Relaxed structures from a DFT study of these cases:
- a 2-atom Co cluster on hydroxylated monoclinic HfO2(-111), with 2.3 terminal OH and 2.3 bridging OH per nm²
- a single Co adatom on hydroxylated monoclinic HfO2(-111), with 2.3 terminal OH and 2.3 bridging OH per nm²
- a 3-atom Co cluster on hydroxylated monoclinic HfO2(-111), with 2.3 terminal OH and 2.3 bridging OH per nm²
- a 4-atom Co cluster on hydroxylated monoclinic HfO2(-111), with 2.3 terminal OH and 2.3 bridging OH per nm²
- a 5-atom Co cluster on hydroxylated monoclinic HfO2(-111), with 2.3 terminal OH and 2.3 bridging OH per nm²
- a 6-atom Co cluster on hydroxylated monoclinic HfO2(-111), with 2.3 terminal OH and 2.3 bridging OH per nm²

They can include metastable forms and reference structures, such as a clean host or a free molecule. Learned potentials proposed many of the starting structures, and made any amorphous part.

A slab (Co6H12Hf36O78, net moment 12 μB), relaxed in r2SCAN+rVV10 with the first 45 atoms held:
132
Lattice="11.8704 0 0 -4.9449 11.0328 0 0 0 29.8" pbc="T T F"
H 5.752 0.768 2.002
H 0.146 4.445 2.002
H 6.412 8.123 2.002
O 6.536 0.736 2.554
O 0.931 4.414 2.554
O 7.197 8.091 2.554
H 7.313 2.318 2.788
H 1.708 5.995 2.788
H -3.897 9.673 2.788
O 7.826 3.063 3.194
O 2.221 6.74 3.194
O -3.384 10.418 3.194
O 10.59 0.437 3.717
O 4.985 4.115 3.717
O -0.62 7.792 3.717
O 4.18 0.523 3.891
O -1.425 4.201 3.891
O 4.84 7.878 3.891
O 1.743 1.993 4.308
Hf 9.5 2.306 4.263
O 8.008 5.67 4.308
Hf 3.895 5.984 4.263
O 2.403 9.348 4.308
Hf -1.71 9.662 4.263
Hf 6.26 0.164 4.484
O 8.253 0.694 4.527
Hf 3.756 2.563 4.467
Hf 0.655 3.842 4.484
O 2.648 4.372 4.527
Hf -1.849 6.241 4.467
Hf 6.92 7.519 4.484
O -2.957 8.05 4.527
Hf 4.416 9.918 4.467
Hf 0.508 0.409 4.787
Hf 6.773 4.087 4.787
Hf 1.168 7.764 4.787
O 5.818 2.115 5.187
O 0.212 5.793 5.187
O 6.478 9.47 5.187
O -0.556 2.245 5.378
O 5.71 5.923 5.378
O 0.105 9.6 5.378
O 8.502 3.201 5.728
O 2.897 6.879 5.728
O -2.708 10.556 5.728
O 3.71 2.791 6.432
O -1.916 6.444 6.434
O 4.363 10.123 6.433
O 6.616 0.152 6.782
O 1.005 3.83 6.808
O 7.286 7.509 6.799
O 6.47 3.978 6.946
O 0.865 7.66 6.939
O 0.206 0.298 6.952
Hf 5.493 1.981 7.291
Hf -0.134 5.666 7.319
Hf 6.166 9.331 7.286
Hf 5.999 5.965 7.54
Hf 0.386 9.639 7.542
O 4.22 0.417 7.577
Hf -0.272 2.287 7.597
O -1.387 4.079 7.617
O 4.884 7.769 7.591
O 9.622 1.667 7.683
O 4.03 5.36 7.697
Hf 2.906 7.178 7.736
O -1.586 9.046 7.693
Hf -2.699 10.858 7.743
Hf 8.52 3.481 7.756
Hf 8.356 0.113 7.981
Hf 2.754 3.796 7.983
Hf -2.822 7.465 8.022
O 1.793 1.807 8.336
O 2.423 9.158 8.341
O 8.024 5.467 8.362
O 7.223 1.94 8.518
O 1.643 5.643 8.511
O -3.979 9.318 8.539
O -1.073 6.661 8.847
O 5.197 10.307 8.846
O 4.535 2.957 8.863
O -0.266 2.504 9.625
O 5.993 6.278 9.586
O 0.396 9.983 9.572
O 8.796 3.484 9.905
O 3.224 7.227 9.892
O -2.381 10.893 9.903
O 2.441 3.682 10.098
O -3.191 7.379 10.125
O 3.071 11.024 10.086
Hf 1.468 1.685 10.477
Hf 7.711 5.329 10.457
Hf 2.137 9.077 10.474
Hf 7.64 1.961 10.789
Hf 4.478 3.223 10.817
O 0.048 5.044 10.781
Hf 1.969 5.638 10.765
Hf -3.59 9.316 10.785
Hf 5.173 10.557 10.791
O 5.644 1.44 10.899
O 6.461 3.805 10.918
Hf -1.063 6.923 10.916
O 0.927 7.5 10.859
O 6.294 8.736 10.901
O 0.264 0.077 10.99
Hf 4.952 7.17 11.023
Hf -0.59 10.882 11.049
Hf -1.28 3.466 11.221
O 9.699 1.467 11.322
O -2.321 5.32 11.28
O 4.026 5.278 11.448
O -1.536 9.023 11.467
O 3.27 1.669 11.565
O 3.91 9.028 11.574
O 0.537 2.633 12.111
O 1.077 10.052 12.117
O 6.608 6.431 12.216
H 7.175 7.204 12.43
H 1.574 10.736 12.596
H 0.996 3.284 12.659
O 1.642 5.527 12.85
O 7.551 1.531 12.896
O -3.633 8.872 12.862
H 8.352 1.036 13.121
Co -2.419 5.498 13.238
Co -1.953 7.778 13.268
Co 8.317 3.278 13.435
H 2.41 5.569 13.427
Co -0.216 6.027 13.499
H 7.506 9.015 13.467
Co 7.305 5.267 13.754
Co -1.381 3.753 13.973

A slab (Co6H12Hf36O78, net moment 12 μB), relaxed in r2SCAN+rVV10 with the first 45 atoms held:
132
Lattice="11.8704 0 0 -4.9449 11.0328 0 0 0 29.8" pbc="T T F"
H 5.752 0.768 2.002
H 0.146 4.445 2.002
H 6.412 8.123 2.002
O 6.536 0.736 2.554
O 0.931 4.414 2.554
O 7.197 8.091 2.554
H 7.313 2.318 2.788
H 1.708 5.995 2.788
H -3.897 9.673 2.788
O 7.826 3.063 3.194
O 2.221 6.74 3.194
O -3.384 10.418 3.194
O 10.59 0.437 3.717
O 4.985 4.115 3.717
O -0.62 7.792 3.717
O 4.18 0.523 3.891
O -1.425 4.201 3.891
O 4.84 7.878 3.891
O 1.743 1.993 4.308
Hf 9.5 2.306 4.263
O 8.008 5.67 4.308
Hf 3.895 5.984 4.263
O 2.403 9.348 4.308
Hf -1.71 9.662 4.263
Hf 6.26 0.164 4.484
O 8.253 0.694 4.527
Hf 3.756 2.563 4.467
Hf 0.655 3.842 4.484
O 2.648 4.372 4.527
Hf -1.849 6.241 4.467
Hf 6.92 7.519 4.484
O -2.957 8.05 4.527
Hf 4.416 9.918 4.467
Hf 0.508 0.409 4.787
Hf 6.773 4.087 4.787
Hf 1.168 7.764 4.787
O 5.818 2.115 5.187
O 0.212 5.793 5.187
O 6.478 9.47 5.187
O -0.556 2.245 5.378
O 5.71 5.923 5.378
O 0.105 9.6 5.378
O 8.502 3.201 5.728
O 2.897 6.879 5.728
O -2.708 10.556 5.728
O 3.7 2.768 6.434
O -1.916 6.449 6.434
O 4.361 10.123 6.433
O 6.615 0.154 6.783
O 1.008 3.823 6.797
O 7.279 7.495 6.794
O 0.206 0.299 6.942
O 6.471 3.979 6.94
O 0.871 7.657 6.942
Hf 5.494 1.976 7.294
Hf -0.137 5.668 7.31
Hf 6.165 9.329 7.299
Hf 5.998 5.959 7.538
Hf 0.395 9.637 7.544
O 4.221 0.417 7.611
Hf -0.267 2.278 7.557
O -1.381 4.081 7.609
O 4.886 7.77 7.611
O 9.627 1.686 7.678
O 4.013 5.359 7.668
Hf 2.91 7.178 7.739
O -1.571 9.034 7.69
Hf 8.516 3.497 7.752
Hf -2.702 10.834 7.757
Hf 8.366 0.125 7.977
Hf 2.754 3.792 7.975
Hf -2.829 7.468 8.026
O 2.44 9.158 8.344
O 1.771 1.787 8.359
O 8.027 5.476 8.365
O 7.238 1.958 8.505
O 1.632 5.631 8.515
O -3.964 9.294 8.499
O 4.545 3.007 8.846
O 5.21 10.372 8.84
O -1.077 6.636 8.85
O -0.279 2.53 9.606
O 5.961 6.189 9.578
O 0.409 9.952 9.564
O 8.821 3.531 9.927
O 3.219 7.209 9.9
O -2.408 10.874 9.94
O 2.41 3.662 10.085
O 3.092 11.026 10.083
O -3.154 7.33 10.159
Hf 1.477 1.66 10.497
Hf 7.699 5.354 10.487
Hf 2.137 9.058 10.48
Hf 1.988 5.627 10.723
O 6.235 8.735 10.683
O 5.609 1.419 10.752
Hf 7.599 1.935 10.814
Hf 4.491 3.226 10.803
O -0.009 5.05 10.819
O 0.911 7.47 10.849
Hf 5.152 10.563 10.803
Hf -1.095 6.872 10.917
Hf -3.647 9.267 10.912
O 0.232 0.086 11.007
O 6.5 3.78 11.004
Hf 4.997 7.162 11.033
Hf -0.595 10.876 11.014
Hf -1.262 3.43 11.1
O 9.665 1.559 11.419
O 4.014 5.244 11.404
O -1.466 8.995 11.451
O 3.267 1.689 11.568
O 3.918 9.019 11.57
O 9.428 5.239 11.659
O 0.446 2.643 12.12
O 6.653 6.39 12.095
O 1.05 10.04 12.112
H 7.161 7.141 12.501
H 1.572 10.767 12.541
O 7.299 1.331 12.729
H 0.919 3.299 12.653
O 1.772 5.385 12.821
O 7.944 8.729 12.757
Co -0.839 8.126 13.207
H 8.064 1.325 13.31
H 2.621 5.291 13.267
Co -1.992 6.01 13.352
Co 0.263 6.173 13.779
Co -2.985 8.133 14.183
Co -1.067 4.791 15.077
Co -1.353 7.117 15.281
H -2.533 8.164 15.79

A slab (Co6H12Hf36O78, net moment 12 μB), relaxed in r2SCAN+rVV10 with the first 45 atoms held:
132
Lattice="11.8704 0 0 -4.9449 11.0328 0 0 0 29.8" pbc="T T F"
H 5.752 0.768 2.002
H 0.146 4.445 2.002
H 6.412 8.123 2.002
O 6.536 0.736 2.554
O 0.931 4.414 2.554
O 7.197 8.091 2.554
H 7.313 2.318 2.788
H 1.708 5.995 2.788
H -3.897 9.673 2.788
O 7.826 3.063 3.194
O 2.221 6.74 3.194
O -3.384 10.418 3.194
O 10.59 0.437 3.717
O 4.985 4.115 3.717
O -0.62 7.792 3.717
O 4.18 0.523 3.891
O -1.425 4.201 3.891
O 4.84 7.878 3.891
O 1.743 1.993 4.308
Hf 9.5 2.306 4.263
O 8.008 5.67 4.308
Hf 3.895 5.984 4.263
O 2.403 9.348 4.308
Hf -1.71 9.662 4.263
Hf 6.26 0.164 4.484
O 8.253 0.694 4.527
Hf 3.756 2.563 4.467
Hf 0.655 3.842 4.484
O 2.648 4.372 4.527
Hf -1.849 6.241 4.467
Hf 6.92 7.519 4.484
O -2.957 8.05 4.527
Hf 4.416 9.918 4.467
Hf 0.508 0.409 4.787
Hf 6.773 4.087 4.787
Hf 1.168 7.764 4.787
O 5.818 2.115 5.187
O 0.212 5.793 5.187
O 6.478 9.47 5.187
O -0.556 2.245 5.378
O 5.71 5.923 5.378
O 0.105 9.6 5.378
O 8.502 3.201 5.728
O 2.897 6.879 5.728
O -2.708 10.556 5.728
O 3.706 2.783 6.436
O -1.889 6.483 6.434
O 4.351 10.126 6.432
O 6.625 0.16 6.801
O 1.017 3.827 6.776
O 7.274 7.507 6.806
O 0.207 0.307 6.94
O 6.473 3.978 6.948
O 0.862 7.655 6.947
Hf 5.497 1.98 7.291
Hf -0.109 5.654 7.291
Hf 6.132 9.341 7.318
Hf -0.269 2.288 7.535
O -1.39 4.094 7.546
Hf 0.397 9.644 7.543
O 4.223 0.414 7.582
Hf 5.997 5.964 7.573
O 4.875 7.756 7.622
O 9.631 1.691 7.716
Hf 8.513 3.502 7.736
O 4.019 5.347 7.689
O -1.567 9.033 7.711
Hf -2.697 10.854 7.738
Hf 2.901 7.155 7.76
Hf 8.385 0.11 8.021
Hf 2.748 3.803 7.995
Hf -2.848 7.474 7.989
O 1.77 1.805 8.34
O 8.075 5.483 8.324
O 2.417 9.143 8.362
O 7.226 1.974 8.541
O 1.61 5.61 8.516
O -3.955 9.316 8.505
O 5.183 10.32 8.838
O 4.533 2.953 8.865
O -1.071 6.605 8.884
O -0.226 2.715 9.55
O 6.038 6.189 9.591
O 0.389 9.97 9.59
O 8.822 3.554 9.9
O 3.163 7.151 9.907
O -2.365 10.904 9.892
O 8.011 0.038 10.114
O 2.409 3.678 10.115
O -3.169 7.353 10.115
Hf 1.494 1.727 10.464
Hf 7.764 5.369 10.458
Hf 2.103 9.022 10.473
O 0.253 0.155 10.745
Hf 7.613 1.966 10.784
Hf 4.5 3.204 10.815
Hf -1.116 6.898 10.834
O 6.361 8.699 10.795
Hf -3.617 9.335 10.773
O 5.635 1.391 10.924
Hf 2.055 5.632 10.881
O 0.857 7.486 10.946
Hf 5.206 10.619 10.898
Hf -1.244 3.524 11.038
O 6.539 3.77 11.035
O 0.069 5.104 11.023
Hf -0.644 10.848 11.043
Hf 4.972 7.17 11.092
O 3.976 9.018 11.208
O 4.126 5.16 11.303
O 9.663 1.674 11.428
O -1.574 8.93 11.446
O 3.252 1.655 11.567
O -2.332 5.34 11.564
O 0.341 2.581 12.125
O 6.742 6.225 12.191
O 1.009 10.089 12.211
H 1.591 10.82 12.506
H 6.419 5.409 12.603
H 0.06 1.862 12.716
O -3.875 9.668 12.85
O 7.604 1.524 12.875
O 2.112 5.428 12.95
Co 9.279 0.444 13.247
Co 4.068 9.098 13.207
H 1.277 5.374 13.425
H -3.191 9.338 13.44
H 6.859 1.631 13.473
Co 3.361 6.898 13.547
Co 1.821 8.627 13.454
Co 6.126 10.028 13.547
Co 5.63 7.492 13.624

A slab (Co6H12Hf36O78, net moment 12 μB), relaxed in r2SCAN+rVV10 with the first 45 atoms held:
132
Lattice="11.8704 0 0 -4.9449 11.0328 0 0 0 29.8" pbc="T T F"
H 5.752 0.768 2.002
H 0.146 4.445 2.002
H 6.412 8.123 2.002
O 6.536 0.736 2.554
O 0.931 4.414 2.554
O 7.197 8.091 2.554
H 7.313 2.318 2.788
H 1.708 5.995 2.788
H -3.897 9.673 2.788
O 7.826 3.063 3.194
O 2.221 6.74 3.194
O -3.384 10.418 3.194
O 10.59 0.437 3.717
O 4.985 4.115 3.717
O -0.62 7.792 3.717
O 4.18 0.523 3.891
O -1.425 4.201 3.891
O 4.84 7.878 3.891
O 1.743 1.993 4.308
Hf 9.5 2.306 4.263
O 8.008 5.67 4.308
Hf 3.895 5.984 4.263
O 2.403 9.348 4.308
Hf -1.71 9.662 4.263
Hf 6.26 0.164 4.484
O 8.253 0.694 4.527
Hf 3.756 2.563 4.467
Hf 0.655 3.842 4.484
O 2.648 4.372 4.527
Hf -1.849 6.241 4.467
Hf 6.92 7.519 4.484
O -2.957 8.05 4.527
Hf 4.416 9.918 4.467
Hf 0.508 0.409 4.787
Hf 6.773 4.087 4.787
Hf 1.168 7.764 4.787
O 5.818 2.115 5.187
O 0.212 5.793 5.187
O 6.478 9.47 5.187
O -0.556 2.245 5.378
O 5.71 5.923 5.378
O 0.105 9.6 5.378
O 8.502 3.201 5.728
O 2.897 6.879 5.728
O -2.708 10.556 5.728
O 3.704 2.781 6.438
O -1.892 6.479 6.435
O 4.353 10.124 6.431
O 6.623 0.161 6.798
O 1.015 3.822 6.776
O 7.274 7.507 6.806
O 0.21 0.308 6.939
O 6.471 3.976 6.947
O 0.859 7.652 6.946
Hf 5.494 1.981 7.292
Hf -0.11 5.653 7.292
Hf 6.133 9.34 7.318
Hf -0.269 2.287 7.536
Hf 0.398 9.642 7.54
O 4.225 0.413 7.589
O -1.39 4.094 7.558
Hf 5.996 5.962 7.568
O 4.876 7.757 7.635
O 9.628 1.692 7.706
Hf 8.511 3.499 7.736
O 4.019 5.345 7.684
O -1.568 9.033 7.706
Hf -2.696 10.853 7.74
Hf 2.896 7.15 7.76
Hf 8.382 0.112 8.014
Hf 2.745 3.806 8.002
Hf -2.847 7.474 7.991
O 1.772 1.806 8.347
O 8.073 5.48 8.324
O 2.422 9.143 8.343
O 7.223 1.971 8.54
O 1.604 5.604 8.51
O -3.954 9.316 8.506
O 5.195 10.345 8.831
O 4.533 2.952 8.872
O -1.062 6.617 8.889
O -0.228 2.7 9.555
O 6.029 6.171 9.586
O 0.387 9.95 9.592
O 8.819 3.544 9.902
O 3.133 7.134 9.902
O -2.366 10.9 9.895
O 8 0.031 10.107
O 2.415 3.684 10.126
O -3.173 7.344 10.113
Hf 1.5 1.727 10.467
Hf 7.758 5.36 10.455
Hf 2.115 9.025 10.465
O 0.264 0.153 10.782
Hf 7.61 1.954 10.794
Hf 4.5 3.2 10.823
Hf -1.134 6.892 10.841
O 6.369 8.689 10.775
Hf -3.62 9.328 10.786
O 5.634 1.378 10.939
Hf 2.049 5.631 10.929
Hf 5.217 10.62 10.881
Hf -1.249 3.516 11.037
O 6.537 3.76 11.034
O 0.061 5.101 11.018
O 0.838 7.494 11.038
Hf -0.643 10.838 11.044
Hf 4.966 7.162 11.071
O 4.011 9.014 11.128
O 4.135 5.16 11.332
O 9.663 1.659 11.431
O -1.594 8.922 11.455
O 3.252 1.651 11.572
O -2.339 5.332 11.567
O 0.335 2.583 12.134
O 6.743 6.232 12.173
O 0.959 10.025 12.225
H 6.426 5.427 12.609
H 1.562 10.676 12.629
H 0.056 1.853 12.709
O 7.609 1.546 12.889
O -3.935 9.614 12.867
O 2.12 5.189 12.968
Co 1.734 8.27 13.06
Co 3.961 9.016 13.143
Co 9.207 0.367 13.238
H 6.833 1.621 13.45
H 1.295 5.029 13.436
Co 3.364 6.716 13.449
H -3.264 9.275 13.468
Co 6.041 9.946 13.55
Co 5.603 7.498 13.623

A slab (Co6H12Hf36O78, net moment 12 μB), relaxed in r2SCAN+rVV10 with the first 45 atoms held:
132
Lattice="11.8704 0 0 -4.9449 11.0328 0 0 0 29.8" pbc="T T F"
H 5.752 0.768 2.002
H 0.146 4.445 2.002
H 6.412 8.123 2.002
O 6.536 0.736 2.554
O 0.931 4.414 2.554
O 7.197 8.091 2.554
H 7.313 2.318 2.788
H 1.708 5.995 2.788
H -3.897 9.673 2.788
O 7.826 3.063 3.194
O 2.221 6.74 3.194
O -3.384 10.418 3.194
O 10.59 0.437 3.717
O 4.985 4.115 3.717
O -0.62 7.792 3.717
O 4.18 0.523 3.891
O -1.425 4.201 3.891
O 4.84 7.878 3.891
O 1.743 1.993 4.308
Hf 9.5 2.306 4.263
O 8.008 5.67 4.308
Hf 3.895 5.984 4.263
O 2.403 9.348 4.308
Hf -1.71 9.662 4.263
Hf 6.26 0.164 4.484
O 8.253 0.694 4.527
Hf 3.756 2.563 4.467
Hf 0.655 3.842 4.484
O 2.648 4.372 4.527
Hf -1.849 6.241 4.467
Hf 6.92 7.519 4.484
O -2.957 8.05 4.527
Hf 4.416 9.918 4.467
Hf 0.508 0.409 4.787
Hf 6.773 4.087 4.787
Hf 1.168 7.764 4.787
O 5.818 2.115 5.187
O 0.212 5.793 5.187
O 6.478 9.47 5.187
O -0.556 2.245 5.378
O 5.71 5.923 5.378
O 0.105 9.6 5.378
O 8.502 3.201 5.728
O 2.897 6.879 5.728
O -2.708 10.556 5.728
O 3.684 2.774 6.431
O -1.881 6.458 6.448
O 4.368 10.149 6.424
O 6.606 0.161 6.783
O 1.023 3.841 6.815
O 7.29 7.508 6.791
O 0.197 0.301 6.932
O 6.47 3.991 6.947
O 0.867 7.64 6.958
Hf 5.459 1.991 7.311
Hf -0.09 5.653 7.309
Hf 6.155 9.334 7.287
Hf -0.269 2.29 7.536
O 4.872 7.781 7.541
Hf 0.394 9.637 7.546
O 4.215 0.389 7.589
O -1.382 4.097 7.586
Hf 5.992 5.976 7.573
O 9.629 1.698 7.698
Hf 8.504 3.515 7.737
O 4.023 5.366 7.71
O -1.575 9.008 7.706
Hf -2.698 10.829 7.743
Hf 2.914 7.182 7.753
Hf 8.352 0.135 7.953
Hf 2.791 3.786 8.036
Hf -2.847 7.458 8.001
O 1.741 1.765 8.349
O 8.048 5.484 8.35
O 2.425 9.184 8.317
O 7.227 1.971 8.5
O -3.982 9.306 8.507
O 1.646 5.628 8.599
O 5.195 10.357 8.831
O 4.493 2.908 8.856
O -1.037 6.582 8.925
O -0.263 2.63 9.589
O 6.048 6.379 9.564
O 0.385 9.89 9.589
O 8.812 3.532 9.893
O 3.251 7.332 9.872
O -2.395 10.864 9.901
O 8.013 0.036 10.055
O 2.39 3.595 10.125
O -3.151 7.373 10.1
Hf 1.486 1.66 10.452
Hf 7.692 5.42 10.483
Hf 2.153 9.07 10.47
Hf 7.55 1.973 10.73
O 5.574 1.364 10.809
O 6.501 3.804 10.845
Hf 2.121 5.669 10.836
O 6.249 8.82 10.8
Hf -3.625 9.289 10.816
Hf 5.146 10.627 10.777
Hf 4.462 3.222 10.947
Hf -1.07 6.897 10.869
O 0.232 0.134 10.998
Hf -1.327 3.484 11.022
O 4.184 5.239 10.995
O 0.941 7.45 10.975
Hf 4.963 7.258 11.121
Hf -0.604 10.784 11.084
O 0.132 5.021 11.203
O 9.59 1.62 11.445
O -1.522 8.895 11.442
O -2.339 5.346 11.522
O 3.918 9.184 11.56
O 3.11 1.422 11.725
O 6.68 6.409 12.098
O 1.096 10.02 12.135
O 0.222 2.541 12.197
H 7.192 7.123 12.548
O 3.422 6.809 12.607
H 1.579 10.708 12.617
H 0.022 1.788 12.764
O 7.236 1.801 12.824
O -3.884 8.763 12.757
Co 1.326 4.085 12.862
Co 3.672 4.859 13.109
H 3.042 7.462 13.203
Co 3.317 2.614 13.302
H -3.092 8.726 13.301
H 8.031 1.803 13.367
Co 5.623 2.847 13.377
Co 2.302 4.019 14.92
Co 4.494 3.791 15.128

A slab (Co6H12Hf36O78, net moment 10 μB), relaxed in r2SCAN+rVV10 with the first 45 atoms held:
132
Lattice="11.8704 0 0 -4.9449 11.0328 0 0 0 29.8" pbc="T T F"
H 5.752 0.768 2.002
H 0.146 4.445 2.002
H 6.412 8.123 2.002
O 6.536 0.736 2.554
O 0.931 4.414 2.554
O 7.197 8.091 2.554
H 7.313 2.318 2.788
H 1.708 5.995 2.788
H -3.897 9.673 2.788
O 7.826 3.063 3.194
O 2.221 6.74 3.194
O -3.384 10.418 3.194
O 10.59 0.437 3.717
O 4.985 4.115 3.717
O -0.62 7.792 3.717
O 4.18 0.523 3.891
O -1.425 4.201 3.891
O 4.84 7.878 3.891
O 1.743 1.993 4.308
Hf 9.5 2.306 4.263
O 8.008 5.67 4.308
Hf 3.895 5.984 4.263
O 2.403 9.348 4.308
Hf -1.71 9.662 4.263
Hf 6.26 0.164 4.484
O 8.253 0.694 4.527
Hf 3.756 2.563 4.467
Hf 0.655 3.842 4.484
O 2.648 4.372 4.527
Hf -1.849 6.241 4.467
Hf 6.92 7.519 4.484
O -2.957 8.05 4.527
Hf 4.416 9.918 4.467
Hf 0.508 0.409 4.787
Hf 6.773 4.087 4.787
Hf 1.168 7.764 4.787
O 5.818 2.115 5.187
O 0.212 5.793 5.187
O 6.478 9.47 5.187
O -0.556 2.245 5.378
O 5.71 5.923 5.378
O 0.105 9.6 5.378
O 8.502 3.201 5.728
O 2.897 6.879 5.728
O -2.708 10.556 5.728
O 3.713 2.799 6.437
O -1.883 6.491 6.431
O 4.364 10.152 6.432
O 6.63 0.17 6.796
O 1.029 3.837 6.783
O 7.275 7.519 6.805
O 0.207 0.307 6.948
O 6.468 3.979 6.949
O 0.857 7.652 6.948
Hf 5.506 1.98 7.287
Hf -0.109 5.654 7.29
Hf 6.127 9.35 7.325
O 4.212 0.417 7.53
Hf -0.262 2.296 7.54
O -1.392 4.092 7.506
Hf 0.392 9.658 7.529
Hf 5.994 5.971 7.571
O 4.867 7.756 7.568
O 9.65 1.692 7.747
Hf 8.516 3.508 7.74
O 4.02 5.346 7.717
Hf 2.904 7.166 7.746
O -1.566 9.031 7.736
Hf -2.695 10.858 7.748
Hf 8.396 0.119 8.026
Hf 2.754 3.79 8.003
Hf -2.852 7.472 7.981
O 1.774 1.802 8.343
O 8.06 5.493 8.31
O 2.406 9.163 8.321
O 7.232 1.976 8.536
O 1.616 5.618 8.541
O -3.969 9.319 8.53
O 4.527 2.909 8.879
O -1.1 6.552 8.883
O 5.154 10.252 8.877
O -0.175 2.807 9.538
O 6.046 6.265 9.589
O 0.4 10.078 9.561
O 8.845 3.587 9.886
O 3.213 7.2 9.873
O -2.332 10.906 9.906
O 8.021 0.046 10.117
O 2.427 3.686 10.127
O -3.166 7.381 10.098
Hf 7.771 5.385 10.446
Hf 2.107 9.073 10.412
Hf 1.497 1.726 10.48
O 0.252 0.142 10.714
O 0.851 7.514 10.731
Hf 7.645 2 10.791
Hf 4.513 3.208 10.823
Hf 2.053 5.683 10.798
Hf -1.11 6.924 10.823
Hf -3.582 9.352 10.755
O 6.524 3.81 10.92
Hf -1.21 3.555 11.043
O 6.342 8.717 10.977
Hf 5.18 10.618 10.97
O 5.681 1.424 11.062
Hf 4.941 7.146 11.108
Hf -0.579 10.858 11.088
O 0.121 5.155 11.155
O 9.72 1.695 11.302
O 4.094 5.171 11.34
O -1.574 8.936 11.443
O 3.852 8.998 11.409
O -2.315 5.361 11.538
O 3.266 1.653 11.57
O 0.344 2.553 12.112
O 6.832 6.331 12.131
O 1.047 9.922 12.113
H 0.003 1.822 12.69
O 2.391 6.436 12.762
H 1.67 10.314 12.754
O 7.826 2.018 12.889
H 6.661 5.739 12.872
O -3.85 9.584 12.876
H 1.677 7.011 13.066
Co 6.285 8.238 13.087
Co 9.349 0.728 13.157
Co 4.236 9.483 13.284
H -3.094 9.38 13.435
H 7.072 2.036 13.482
Co 4.012 7.241 13.647
Co 6.249 10.503 13.75
Co 5.239 8.69 15.117

A slab (Co6H12Hf36O78, net moment 12 μB), relaxed in r2SCAN+rVV10 with the first 45 atoms held:
132
Lattice="11.8704 0 0 -4.9449 11.0328 0 0 0 29.8" pbc="T T F"
H 5.752 0.768 2.002
H 0.146 4.445 2.002
H 6.412 8.123 2.002
O 6.536 0.736 2.554
O 0.931 4.414 2.554
O 7.197 8.091 2.554
H 7.313 2.318 2.788
H 1.708 5.995 2.788
H -3.897 9.673 2.788
O 7.826 3.063 3.194
O 2.221 6.74 3.194
O -3.384 10.418 3.194
O 10.59 0.437 3.717
O 4.985 4.115 3.717
O -0.62 7.792 3.717
O 4.18 0.523 3.891
O -1.425 4.201 3.891
O 4.84 7.878 3.891
O 1.743 1.993 4.308
Hf 9.5 2.306 4.263
O 8.008 5.67 4.308
Hf 3.895 5.984 4.263
O 2.403 9.348 4.308
Hf -1.71 9.662 4.263
Hf 6.26 0.164 4.484
O 8.253 0.694 4.527
Hf 3.756 2.563 4.467
Hf 0.655 3.842 4.484
O 2.648 4.372 4.527
Hf -1.849 6.241 4.467
Hf 6.92 7.519 4.484
O -2.957 8.05 4.527
Hf 4.416 9.918 4.467
Hf 0.508 0.409 4.787
Hf 6.773 4.087 4.787
Hf 1.168 7.764 4.787
O 5.818 2.115 5.187
O 0.212 5.793 5.187
O 6.478 9.47 5.187
O -0.556 2.245 5.378
O 5.71 5.923 5.378
O 0.105 9.6 5.378
O 8.502 3.201 5.728
O 2.897 6.879 5.728
O -2.708 10.556 5.728
O 3.7 2.767 6.433
O -1.915 6.447 6.433
O 4.362 10.126 6.433
O 6.614 0.152 6.783
O 1.008 3.821 6.799
O 7.278 7.496 6.79
O 0.206 0.301 6.944
O 6.471 3.979 6.939
O 0.872 7.657 6.941
Hf 5.493 1.976 7.294
Hf -0.133 5.663 7.305
Hf 6.165 9.331 7.298
Hf 5.996 5.959 7.532
Hf 0.394 9.636 7.543
O 4.222 0.416 7.618
Hf -0.268 2.278 7.571
O -1.38 4.081 7.613
O 4.884 7.771 7.609
O 9.628 1.684 7.68
O 4.012 5.359 7.668
Hf 2.909 7.179 7.739
O -1.572 9.034 7.685
Hf 8.518 3.494 7.754
Hf -2.703 10.834 7.758
Hf 8.365 0.123 7.977
Hf 2.755 3.791 7.975
Hf -2.833 7.474 8.017
O 2.437 9.157 8.348
O 1.773 1.784 8.363
O 8.026 5.476 8.361
O 7.238 1.956 8.501
O 1.633 5.632 8.514
O -3.967 9.296 8.493
O 4.545 3.004 8.844
O -1.069 6.646 8.839
O 5.21 10.369 8.842
O -0.279 2.527 9.621
O 5.958 6.198 9.571
O 0.398 9.934 9.569
O 8.819 3.524 9.929
O 3.216 7.206 9.902
O -2.405 10.86 9.945
O 2.416 3.662 10.085
O -3.147 7.344 10.144
O 3.09 11.025 10.082
Hf 1.475 1.655 10.5
Hf 7.69 5.352 10.472
Hf 2.139 9.059 10.486
O 5.609 1.415 10.741
Hf 1.993 5.621 10.726
O 6.238 8.734 10.691
Hf 7.601 1.934 10.809
Hf 4.491 3.221 10.802
O -0.004 5.054 10.806
Hf 5.154 10.565 10.804
Hf -1.087 6.871 10.886
O 0.914 7.468 10.865
Hf -3.648 9.26 10.926
O 0.236 0.079 11.02
O 6.498 3.78 10.993
Hf 4.997 7.16 11.033
Hf -0.592 10.873 11.019
Hf -1.265 3.437 11.136
O 9.666 1.555 11.421
O 4.021 5.242 11.403
O -1.468 8.994 11.501
O 3.27 1.684 11.567
O 9.436 5.263 11.6
O 3.921 9.02 11.569
O 0.465 2.634 12.117
O 6.659 6.386 12.086
O 1.068 10.053 12.107
H 7.168 7.144 12.485
H 1.588 10.785 12.53
O 7.299 1.35 12.729
H 0.925 3.263 12.69
O 1.796 5.389 12.83
O 7.946 8.687 12.767
Co -0.913 8.056 13.209
H 8.064 1.355 13.311
H 2.647 5.296 13.27
Co -1.961 5.855 13.334
Co 0.257 6.098 13.775
Co -2.993 8.102 14.206
Co -1.146 4.549 14.942
Co -1.371 6.899 15.295
H -2.47 8.013 15.797
